Computed values

Crystal	Symmetry	Case	Method	Remark	Result
Al(CH3)2Cl(a) → Al(CH3)2(a) + Cl(a) on Al-terminated RuAl(100) predosed to a coverage of 16.7 O atoms/nm²	-	A = 1.07 nm²	harmonic transition-state theory on RPBE//rev-vdW-DF2	the layer has a lower arrangement that the search missed; the surface itself rearranges; counts from the reactant's rearranged layer; any barrier to entering the layer is left out; may be too fast, as any rise to the separated fragments isn't counted	log10 of the unblocked reaction probability per gas-surface encounter at 300 °C (no blocking by the layer) 0.0
bixbyite In2O3	Ia-3	(F_{i}–Mo_{In}) defect complex, charge +1, spin 1/2, on the In site with 6 O at a mean 2.19 Å, about C1 symmetry, nucleus: Mo with 6 O at 1.85 to 2.18 Å and 1 F at 2.07 Å, part of the defect and with the most spin	HSE06	transition-metal guests' couplings missed their lab check; the orbital term is left out, and may be large	isotropic ⁹⁵Mo hyperfine coupling a 98.9 MHz; molybdenum-95 axial hyperfine coupling b (A∥ = a + 2b) 34.9 MHz
initially clean rutile GeO2(110) with 1.9 adsorbed HCl molecules per nm²	-	reaction HCl(g) → HCl(surface, split or whole), cell area 1.07 nm²	r²SCAN+rVV10	not checked against measurements; sensitive to the slab's thickness	mean reaction energy between zero coverage and this coverage -1.84 eV; incremental reaction energy, averaged from 0.9 per nm² up to this coverage -1.85 eV
amorphous In-Ga-Zn oxide (In:Ga:Zn = 2:3:1)	-	In atom (bonded to 5 O at 2.07 to 2.33 Å), defect-free, quenched sample 4	HSE06 on r²SCAN geometries	such values missed their lab check, which had only other elements; a learned potential made the glass	¹¹⁵In NQCC (C_Q) 224 MHz
polar orthorhombic (Pca21) HfO2 with N on 3.12% of the anion sites and compensating vacancies on 1.56% of the O sites	-	Hf32O61N2 cell, film with (001) orientation at -2% equibiaxial strain	r2SCAN	not checked against measurements	mean static dielectric constant at fixed strain 19.9; out-of-plane static relative permittivity of the film, strain-clamped 21.3; mean high-frequency relative permittivity 4.80; static dielectric constant along the long a axis at fixed strain 17.9; b-axis static k value at fixed strain 20.5; κ along the polar axis c (static, fixed strain) 21.3
BN	F-43m	S on N's site next to a vacancy of N, charge +1, spin 1/2, about Cs symmetry, nucleus: B with 3 N at 1.54 to 1.66 Å and 1 B at 2.00 Å, 2.71 Å from the atom with the most spin	HSE06	a lower, rearranged state exists	CQ(¹¹B) 0.79 MHz; quadrupolar asymmetry parameter ηQ 0.36; Voronoi spin population of the atom 0.103 electrons; Ns↑ − Ns↓ in the atom's PAW sphere 0.014 electrons; p-projected spin magnetization within the atom's PAW sphere 0.053 electrons
extra Ag atom in ordinary-density amorphous SiO2 built by bond switching	-	q = -1 e, Fermi level in mid-gap, arithmetic mean over the global-minimum sites of the cells	HSE06 on r²SCAN geometries	not checked against measurements; the glass is a bond-switching model	dissolution energy with respect to a free Ag atom 2.13 eV
antiferrodistortive SrTiO3	-	Mn_{Ti} center, total spin moment of 4 μB in the -1 charge state and 5 μB in the -2 charge state	r2SCAN	one charge would lose its carrier to a band; depends on the cell's size; may include a distortion of the host itself; such values missed their lab check	lattice relaxation energy in charge state -1, starting from the relaxed structure of charge state -2 1.04 eV; electron–phonon coupling strength (Huang–Rhys factor) in charge state -1, from the geometry of charge state -2 49; ħω_eff, charge state q = -1, along the -1/-2 configuration coordinate 16 meV; ħω_eff, charge state q = -2, along the -1/-2 configuration coordinate 16 meV; PL band width W(0 K) for hole capture by the -2 state 0.46 eV
(01-12) face of α-AlF3 after addition of one AlF3 formula unit	-	reaction Al(CF3COO)2* + F* + CF3COOH(g) → Al(CF3COO)3* + HF(g) at the added Al atom (originally bonded to 5 F), cell area 1.92 nm²	ωB97M-V//r²SCAN+rVV10	not checked against measurements; a state may be metastable	ligand-uptake reaction energy 0.03 eV
otherwise H-covered C(001)-2×1 (diamond)	-	reaction H(g) + NH2* → NH* + H2(g) (abstraction by a radical) at a surface C atom, neighbouring C atom carrying H, lateral cell area 1.01 nm²	HSE06-D3(BJ)//r²SCAN+rVV10	r2SCAN+rVV10 missed its lab check on barriers	activation barrier relative to the adsorbed state 0.31 eV; apparent barrier referenced to separated reactants 0.29 eV; reverse barrier from the adsorbed products 0.52 eV; Ea,overall incl. desorption (largest energy increase from any state to a later one) 0.31 eV
exit-channel complex of the protolysis IrF6(g) + CH3CH2OH(g) → Ir(CH3CH2O)F5(g) + HF(g)	-	quartet state	r²SCAN-D4//ωB97X-D3(BJ)	not checked against measurements; strong spin-orbit coupling is left out	ΔH_298 with respect to the isolated reactants -88.6 kJ/mol
CH2N* dissociation to HCN* + H* at the (111) surface of platinum	-	-	r²SCAN+rVV10//rev-vdW-DF2	not checked against measurements	ΔrE for separately adsorbed species 0.23 eV
cyclo[CH(SiH)CHCHCHCH]* → cyclo[CH(Si)CHCHCHCH]* + H* on Si/Ti-terminated Ti5Si3(0001)	-	-	RPBE//rev-vdW-DF2	the program warned about an electronic state; the barrier may be too low, as DFT didn't follow the whole path; the barrier may be far too high, as the path may not begin at the reactant's lowest pose	activation barrier relative to the adsorbed reactant 0.60 eV
gaseous SnH(SiH3)	-	name: hydrido(silyl)tin	G0W0@ωB97X-D3(BJ)//ωB97X-D3(BJ)	not checked against measurements	ionization energy of occupied level 2, counted from the highest, degenerate levels grouped 10.1 eV; ionization energy of occupied level 3, counted from the highest, degenerate levels grouped 12.4 eV; ionization energy of occupied level 4, counted from the highest, degenerate levels grouped 15.1 eV; ionization energy of occupied level 5, counted from the highest, degenerate levels grouped 17.8 eV
diamond cubic Si	Fd-3m	As on Si's site next to interstitial Cl, net spin 1 μB at charge +1 and 0 μB at charge 0, in a metastable form at charge 0	HISS	one charge is never the lowest (negative U)	ΔQ in the one-dimensional configuration coordinate diagram (+1/0) 7.04 amu^½ Å; largest shift in atomic position between the relaxed +1 and 0 charge states 1.01 angstrom
2H-MoSe2	-	Cd_{Mo} center	DD-RSH-CAM	-	d_min(Cd–Se), q = +1 2.69 angstrom; distance of the Cd atom from the lattice site, charge +1 0.18 angstrom; d_min(Cd–Se), q = 0 2.70 angstrom; distance of the Cd atom from the lattice site, charge 0 0.17 angstrom; d_min(Cd–Se), q = -1 2.69 angstrom; distance of the Cd atom from the lattice site, charge -1 0.09 angstrom
Se-site-doped 2H-WSe2 (P63/mmc) with an atomic ratio P/(Se + P) of 2.08% (6.7×10²⁰ cm⁻³)	-	layered bulk crystal, periodically repeated neutral dopants, lattice parameters fixed at the undoped r2SCAN+rVV10 values	r²SCAN on r²SCAN+rVV10 geometries	not checked against measurements	Δ(E_VBM − EF) on switching on spin-orbit coupling for the pristine host in the rigid-band approximation (RBA) at the same p-type carrier density -0.056 eV
the reaction Ru(cymene)(chd)* → Ru(chd)* + cymene* on Ru(0001) precovered with 5.0 O per nm²	-	1.59 nm² cell, chd: 1,3-cyclohexadiene, cymene: p-cymene	RPBE//rev-vdW-DF2	any barrier to entering the layer is left out; DFT didn't follow the whole path	energy of the activated complex relative to the reactant in the gas phase 2.52 eV
monoclinic HfO2	-	Te_{O} center, charge +1, spin 1/2, on the O site with 3 Hf at a mean 2.08 Å, about C1 symmetry, nucleus: Hf with 6 O at 2.02 to 2.26 Å and 1 Te at 2.93 Å, 2.93 Å from the atom with the most spin	r²SCAN on HSE06 geometries	this charge is never the stable one	Voronoi spin population of the atom 0.024 electrons
fluorine-terminated m-ZrO2(-111) with a F surface density of 18.0 nm⁻²	-	top Zr atom (originally bonded to 6 F; already out on the surface, 6.4 Å from its lattice site) carrying 1 NMe2 (the surface has 1 F fewer), surface: rebuilt, cell area: 1.33 nm²	r²SCAN+rVV10	includes a rearrangement of the surface; the surface has many rebuilt forms, and lower ones may exist; the surface is metastable, as it has a lower form	Bader atomic charge of Zr 2.67 e; combined Bader charge of the ligands -0.40 e; outward displacement Δz of the zirconium atom -0.50 angstrom; smallest bond length linking the zirconium atom to the surface 2.12 angstrom; remaining back-bond count of the Zr atom to the surface 4
amorphous InGaZnO_x (In/Ga/Zn molar ratio 1/3/2)	-	Zn atom (bonded to 5 O; 3.94 Å from the defect) at an O vacancy holding one H (charge -1; as H on metal; the missing O was bonded to 2 Ga and 1 Zn; nearest metals Ga at 1.6 Å, Zn at 1.7 Å, Ga at 1.9 Å, Ga at 2.9 Å and Zn at 3.4 Å)	r2SCAN	not checked against measurements; a learned potential made the glass; it may ionize in a larger cell; metals trap two of the electrons, and in HSE06 such forms are almost never as stable as charge +1; without the cell's charged background, about 0.2 eV higher per unit of positive charge; with the core hole its sign may differ	ΔEB(Zn 1s, initial state) with respect to the pristine-film Zn average -0.18 eV; initial-state ΔBE(Zn 1s) vs. the same atom without the defect -0.12 eV
amorphous InGaZnO_x (In/Ga/Zn molar ratio 3/1/1)	-	mean spectrum of 8 random O atoms, undefected host, quenched structure no. 6, broadening width 1 eV, energies corrected to reproduce the experimental peak in ZnO	r²SCAN with a full core hole	such values missed their lab check; a learned potential made the glass	O K-edge absorption onset at a cross section of 0.25 Mb 531.84 eV; spectral centroid Ec of the oxygen K-edge absorption in the range 528 to 548 eV 538.41 eV; O K-edge XANES peak energy (peak 1 of 2) 533.8 eV; O K-edge absorption peak energy (2nd of 2 peaks) 538.3 eV
α-cristobalite SiO2(101) surface with 2.4 OSi(CH3)3 and 2.4 OH groups per nm²	-	C atom (in a molecule with no bond to the surface; bonded to 3 H and C; one of 2 alike) of intact adsorbed 3-hexyne, areal coverage of 0.61 per square nanometer	HSE06 ΔSCF on r²SCAN+rVV10 geometries	not checked against measurements; one of several forms of this termination; at best metastable, as a reacted form is lower	core-level C 1s binding-energy shift (relative to C bonded to 3 H and C in gaseous hexyne) -1.10 eV
a-In-Ga-O (cation ratio In:Ga = 1:1)	-	O atom (bonded to 4 In; to 3 In without the defect; 3.82 Å from the defect) at interstitial H (charge +1; as a hydroxyl; nearest metals Ga at 2.3 Å, Ga at 2.5 Å, In at 2.7 Å, In at 2.8 Å and Ga at 3.3 Å)	r2SCAN	not checked against measurements; a learned potential made the glass; includes a lasting rearrangement of the glass; without the cell's charged background, about 0.2 eV higher per unit of positive charge; with the core hole its sign may differ	ΔEB(O 1s, initial state) with respect to the pristine-film O average 0.08 eV; initial-state ΔBE(O 1s) vs. the same atom without the defect 0.51 eV